DFT results

La₂YTi₂N₆ in I4/mmm, #139 was studied in r2SCAN, where its energy of formation equals -1.65 eV/atom. Within r²SCAN+rVV10, YBiSe3 in P21/m (no spin) is found to have an energy of formation of -1.25 eV/atom.